Computed values

Q: What does GGA-PBEsol give for CdInGaTe₄ (No. 16)?
A: The mh* (harmonic average over directions) is 0.204 m_e, the G_VRH is 14.78 GPa, the aggregate Young's modulus Y (VRH) is 38.22 GPa, the Hill-averaged Poisson ratio is 0.293 and the polycrystalline longitudinal sound velocity is 2.955 km/s.

Q: What does revPBE give for Ni5CoSi2Ge (Amm2) (remark: doubtful: it includes the strain energy of another functional's geometry)?
A: The E_f is -0.35 eV per atom.